First-principles data

Ni5Zn4Ga (space group P4/m), -1.2% uniaxial strain along [001] | r2SCAN | density of states within about 0.2 eV of the Fermi level 0.454 states/eV per atom | energy relative to the unstrained cell 0.384 meV/atom | uniaxial stress, positive in tension -1.308 GPa
RbNaLi₂Cl₆ (space group No. 25) | PBE | calculated band gap 0.00 eV
SnGeTe2 (space group R-3m), +1.6% biaxial strain in the (0001) plane, other dimensions held | r2SCAN | energy relative to the unstrained cell 4.767 meV/atom | mean in-plane stress, positive in tension 1.664 GPa
GaInB₂As₄ (space group No. 123) | PBEsol | volume 17.0 Å³/atom
OsTcO₆ (space group No. 123), [001] axis strained uniaxially by +1.5% | PBEsol | density of states within about 0.2 eV of the Fermi level 0.302 states/eV per atom | energy relative to the unstrained cell 4.946 meV/atom | uniaxial stress, positive in tension 8.196 GPa
CoPtPd₂Si₄ (space group No. 6), [001] axis strained uniaxially by +0.75% | WC | density of states within about 0.2 eV of the Fermi level 0.268 states/eV per atom
InGaAlN₃ (space group No. 44) | PBE (remark: doubtful) | mean electronic relative permittivity 7.972 | long-wavelength refractive index (mean over directions) 2.824
SrZrPd₂Bi₂ (space group No. 160) | PET-OMat-S (machine-learned potential) | shear modulus (Hill average) 27.92 GPa | Young's modulus (Hill average) 72.05 GPa | elastic constant C11 113.7 GPa | elastic constant C12 47.28 GPa | elastic constant C13 36.51 GPa | elastic constant C33 68.07 GPa
FeCoPtNi (space group No. 47), at 6 GPa | r2SCAN | density of states within about 0.2 eV of the Fermi level 0.577 states/eV per atom | spin polarisation near the Fermi level -45.62 % | largest spin moment on one atom 3.321 μB
Ni2GaAs (space group Pmn21) | r2SCAN (remark: doubtful) | density of states at the Fermi level 0.369 states/eV per atom
HfZrN₂ (space group No. 51) | PBEsol | density of states within about 0.4 eV of the Fermi level 0.253 states/eV per atom | energy relative to the C2/m order 3.594 meV/atom
Mg₄PbSiO₈ (space group No. 216) | PBEsol | lowest optical phonon at the zone centre (negative if imaginary) 123.9 cm⁻¹ | mean electronic relative permittivity 3.945 | long-wavelength refractive index (mean over directions) 1.986 | birefringence (extraordinary less ordinary index) 0.000